PET-OMAD-S (machine-learned potential) gives hcp magnesium metal (remark: without LO-TO splitting) a highest optical phonon frequency at Γ of 250 cm-1. In experiments on Mg (P63/mmc), the highest zone-centre phonon is 7.23 THz, or 241 cm⁻¹ (hcp, 290 K, Γ3+ mode, from force-constant fit to measured phonon data). PBEsol gives trigonal lithium zirconium nitride (#164) (under uniaxial strain of +1% in the [11-20] direction) (remark: without LO-TO splitting) a highest optical phonon frequency at Γ of 624 cm-1. PBEsol predicts that ZrP (Fm-3m) (remark: without LO-TO splitting) has a highest optical phonon frequency at Γ of 332 cm-1. PBEsol predicts that Cu3Au-type Pt3Sn (at 6 GPa) (remark: without LO-TO splitting) has a highest optical phonon frequency at Γ of 188 cm-1.